Simulation summary

formula  space group  system  theory  remark  result
GeIn2O7Si  #8  N replacing O (site 3 of 5), 1 in 21  DFT (PBEsol)  -  net spin moment of the cell 1 μB; largest spin moment on one atom 0.523 μB
B4N3P  #215  neutral P vacancy, 64-atom cell  DFT (r2SCAN)  doubtful  net spin moment of the cell 0.481 μB; largest spin moment on one atom 0.053 μB
NaYS2  R-3m  neutral Y vacancy, 28-atom cell  DFT (PBE)  doubtful: the moment doesn't fit the electron count, so bands are partly filled on this k-mesh  net spin moment of the cell 2.809 μB; largest spin moment on one atom 0.196 μB
CaMn2O4  #70  Ni replacing Mn, 1 in 8  DFT (PBE)  -  net spin moment of the cell 1 μB; largest spin moment on one atom 3.504 μB
BiSb3Se2Te4  #8  Pb replacing Sb (site 3 of 3), 1 in 9  r2SCAN+rVV10  doubtful: the moment doesn't fit the electron count, so bands are partly filled on this k-mesh  net spin moment of the cell 0.553 μB; largest spin moment on one atom 0.044 μB
β-Bi2O11Ti4  -  neutral Bi vacancy, 34-atom cell  DFT (r2SCAN)  -  net spin moment of the cell 1 μB; largest spin moment on one atom 0.593 μB
8H-CSi  #186  B replacing C (site 3 of 4), 12.5% B  DFT (PBEsol)  doubtful  net spin moment of the cell 0.117 μB; largest spin moment on one atom 0.043 μB
CdH2O2  -  F replacing O in a sheet, 1 in 14  DFT (PBEsol)  doubtful: the moment doesn't fit the electron count, so bands are partly filled on this k-mesh  net spin moment of the cell 0.555 μB; largest spin moment on one atom 0.009 μB
F4FeNi  #65  neutral H interstitial defect, 24-atom cell  DFT (PBE)  doubtful: the moment doesn't fit the electron count, so bands are partly filled on this k-mesh  net spin moment of the cell 9.536 μB; largest spin moment on one atom 3.347 μB
Ba2O9SrTi3  #156  Bi replacing Ti (site 3 of 3), 1 in 6  DFT (PBE)  -  net spin moment of the cell 1 μB; largest spin moment on one atom 0.179 μB
InN3Sc2  #139  neutral Sc vacancy, 30-atom cell  DFT (PBE)  doubtful: the moment doesn't fit the electron count, so bands are partly filled on this k-mesh  net spin moment of the cell 1.873 μB; largest spin moment on one atom 0.137 μB
AsGa2P  #160  neutral As interstitial, 32-atom cell  WC  doubtful  net spin moment of the cell 0.000 μB; largest spin moment on one atom 0.000 μB
Al8As5P3  #8  neutral Al vacancy (site 1 of 8), 32-atom cell  DFT (PBE)  doubtful: the moment doesn't fit the electron count, so bands are partly filled on this k-mesh  net spin moment of the cell 1.111 μB; largest spin moment on one atom 0.182 μB
phenacite-type Ge3N4  -  neutral Ge vacancy, 28-atom cell  DFT (PBE)  -  net spin moment of the cell 4 μB
CaF4Zn  #65  Ag replacing Ca, 1 in 4  DFT-LDA  -  net spin moment of the cell 1 μB; largest spin moment on one atom 0.530 μB
GaInSSe  -  Ge replacing Ga in a sheet, 1 in 9  DFT (PBE)  doubtful: the moment doesn't fit the electron count, so bands are partly filled on this k-mesh  net spin moment of the cell 0.500 μB; largest spin moment on one atom 0.061 μB